First-principles data

the gas-phase dissociative ionization e⁻ + TiMeCl3 → TiMeCl2 + Cl⁺ + 2 e⁻ was studied in PBE0-D3(BJ)//ωB97X-D3(BJ) (remark: not checked against measurements), where its thermochemical threshold energy at 0 K equals 17.13 eV. a 3-atom Mo cluster on bare RuAl(110) (unreacted with the surface) was studied in RPBE (remark: the same calculation in r2SCAN+rVV10 missed its lab check), where its energy of the heaped or upright form less the flat-lying form equals 2.09 eV. the gas-phase reaction cyclo[C(CH3)(SiI3)CHCHCHCH] → MeCp + SiI3 was studied in a collision-limit estimate on r2SCAN-D4//PBE0-D3(BJ) with Lindemann falloff (remark: not checked against measurements), where its log10 of an upper bound on the rate constant in s⁻¹ (300 °C, in 100 Pa of N2) equals 0.2. The complex formed by a substitutional Ge impurity at the Si site and a substitutional O impurity at the N site in beta-trisilicon tetranitride (charge 0, spin 1/2, on the N site with 3 Si at a mean 1.73 Å, about Cs symmetry, nucleus: Si with 4 N at 1.71 to 1.74 Å, 2.9 Å from the atom with the most spin, mean of 2 alike) was studied in DD-PBE0 on HSE06 geometries (remark: this charge is never the stable one), where its net spin on the atom (in its Voronoi cell) equals 0.001 electrons. the gas-phase reaction InCl2Br → InCl2 + Br was studied in a collision-limit estimate on CCSD(T)//PBE0-D3(BJ) (remark: not checked against measurements), where its log10 of an upper bound on the high-pressure rate constant in s⁻¹ (200 °C) equals -17.5, its log10 of an upper bound on the high-pressure rate constant in s⁻¹ (300 °C) equals -11.5 and its log10 of an upper bound on the high-pressure rate constant in s⁻¹ (400 °C) equals -7.3. polar orthorhombic (Pca21) HfO2 with Sc on 6.25% of the cation sites and compensating vacancies on 1.56% of the O sites ((001) film at -3% biaxial strain, one quasi-random Hf30Sc2O63 cell, single domain, axis 1 the long one and 3 along the polarization as counted from fluorite) was studied in r²SCAN (remark: not checked against measurements), where its elastic constant C44 equals 95 GPa, its elastic constant C55 equals 103 GPa and its elastic constant C66 equals 150 GPa. the gas-phase dissociative electron attachment e⁻ + RhMeF → RhMe⁻ + F was studied in r2SCAN-D4//ωB97X-D3(BJ) (remark: not checked against measurements), where its thermochemical threshold energy at 0 K equals 3.05 eV. tetragonal (P42/nmc) ZrO$_{2}$ co-doped with Al on 3.12% and Y on 3.12% of the cation sites, with compensating vacancies on 1.56% of the O sites (stress-free, one quasi-random Zr30AlYO63 cell) was studied in r2SCAN+rVV10, where its effective coordination number of Al equals 4.0, its mean bond length of Al equals 1.819 Å, its effective coordination number of Zr equals 6.6, its mean bond length of Zr equals 2.149 Å, its effective coordination number of Y equals 7.7 and its mean bond length of Y equals 2.322 Å. Within r2SCAN+rVV10, acetylacetone (enol) adsorbed on bare hexagonal La2O3(0001) (coverage 0.83 per nm², reacted: split into C5H7O2 (on La) and H (on O), 1 O-H bond opened) (remark: other products may be lower) is found to have a reactive adsorption energy from the gas (negative if exothermic) of -1.92 eV. The complex formed by a substitutional F impurity at the O site and H at an interstitial site in theta-aluminum(III) oxide [C2/m, no. 12] (charge 0, at a 3-fold site of O, C1 symmetry, local vibrational mode: the 3rd highest of 3, a bend or wag of H across its bonds to Al and Al) was studied in PBEsol at r2SCAN's lattice, where its harmonic wavenumber equals 1146 cm-1. Within r2SCAN+rVV10, the reaction [C2H3O2]* + Mo(cht)(CO)3 → [C2H3O2]Mo(cht)(CO)2* + CO (Mo(cht)(CO)3 = tricarbonyl(cycloheptatriene)molybdenum) at a full inhibitor layer of acetic acid (bound by AcOH + OH* → C2H3O2* + H2O; 3.4 per nm²) on amorphous SiO$_{2}$ surface bearing 4.1 OH groups per nm² (1.45 nm² cell) (remark: not checked against measurements; an unconfirmed saddle; one patch of a glass that a learned potential made; the slab has a lower form) is found to have a transition-state energy (relative to the separated reactants) of 0.81 eV and an activation barrier (from the adsorbed state) of 1.56 eV. The reaction O-H* + MoCl5 → O-MoCl4* + HCl at a full inhibitor layer of butanethiol (bound by BuSH + OH* → C4H9S* + H2O; 2.7 per nm²), less one molecule per cell, on amorphous TiO$_{2}$ surface bearing 4.1 OH groups per nm² (1.46 nm² cell, gas at 10 Pa) was studied in transition-state theory on rev-vdW-DF2//r2SCAN+rVV10 (remark: not checked against measurements; from a constrained structure, not a true saddle; one patch of a glass that a learned potential made; the true top may be higher; with estimated vibrations), where its log10 of the rate constant of the reaction from the adsorbed state in s⁻¹ (400 °C) equals 2.4. D022-TiGa3 [I4/mmm] ((100) top surface, current along [010], single crystal with fully diffuse surfaces) was studied in r2SCAN + a Boltzmann size-effect model (remark: not checked against measurements; its bulk resistivity comes from a calculation that missed its lab check), where its square-wire resistivity at 295 K (5 nm wide) equals 45.0 μΩ cm, its square-wire resistivity at 295 K (10 nm wide) equals 27.9 μΩ cm and its square-wire resistivity at 295 K (20 nm wide) equals 19.2 μΩ cm. CCHCCHCH(C)O adsorbed on Ru(10-15) was studied in r2SCAN+rVV10//rev-vdW-DF2 (remark: the same calculation in rev-vdW-DF2 missed its lab check), where its formation energy (against CH4(g), H2O(g) and H2(g)) equals 6.61 eV. An In atom (bonded to 5 O; 3.05 Å from the defect) at interstitial H (charge -1; as a hydroxyl; nearest metals Zn at 2.3 Å, Zn at 2.6 Å, In at 2.9 Å, In at 3.0 Å and In at 3.3 Å) in InGaZnO$_{4}$ (amorphous, low density, 5.24 g/cm³) was studied in HSE06 on r2SCAN geometries (remark: such values missed their lab check, which had only other elements; a learned potential made the glass; metals trap two of the electrons, and in HSE06 such forms are almost never as stable as charge +1), where its quadrupole coupling C_Q of ¹¹⁵In equals -239 MHz. The reaction O-H* + MoO2Cl2 → O-MoOCl2(OH)* on (2×1)-reconstructed Si(100) with each dimer capped by one OH and one H (OH groups all on the same side of the row) (1.18 nm² cell) was studied in r2SCAN+rVV10 (remark: this method missed its lab check on barriers; a higher saddle may lie on the way; an unconfirmed saddle), where its activation barrier (from the adsorbed state) equals 1.05 eV and its transition-state energy (relative to the separated reactants) equals 0.10 eV.